Ca5Rh2Sb [I4/mcm]
functional: r²SCAN
net spin moment: 0.06 μB per atom

calcium lanthanum uranium sulfide (Ca<sub>2</sub>LaUS<sub>6</sub>) [#146]
functional: HSE06
theoretical smallest valence-to-conduction band separation at the same k-point: 2.82 eV

AgCu<sub>2</sub>TeSe<sub>4</sub> [#121]
functional: r2SCAN+rVV10
tellurium 5p occupation number per atom: 3.4
selenium 4p occupation number per atom: 4.6
centroid of the occupied Se 4p PDOS (E<sub>F</sub> = 0): -3.50 eV

cesium lithium tungsten fluoride (Cs<sub>2</sub>LiWF<sub>6</sub>) [#59]
functional: r2SCAN+U
μ_W: 1.48 μB

cesium thulium lutetium oxide (Cs<sub>2</sub>TmLuO<sub>4</sub>) [#164]
functional: r²SCAN
volume per atom: 17.7 A^3/atom

Cu2UO2(PO4)2 [C2/m]
functional: r²SCAN
hole effective mass at 8° from the c axis: 5.2 m_e
b-axis hole mass m<sub>h</sub>,b: 6.9 m_e
hole effective mass at 8° from the a* axis: 15 m_e

scandium gold silicide (Sc<sub>3</sub>Au<sub>4</sub>Si<sub>2</sub>) [#12]
functional: r²SCAN
⟨V<sub>Bader</sub>⟩(Sc): 11.0 Å³
⟨V<sub>Bader</sub>⟩(Au): 24.5 Å³
⟨V<sub>Bader</sub>⟩(Si): 16.2 Å³

europium platinum boride (Eu<sub>3</sub>Pt<sub>7</sub>B<sub>2</sub>) [#166]
functional: r²SCAN
volume dependence of the magnetic moment, ∂ln m/∂ln V: 0.06
bulk modulus: 153 GPa